PET-OMat-S (machine-learned potential) run on BaAu2SnSe2S2 (C2, #5) finished: bulk modulus B = 24 GPa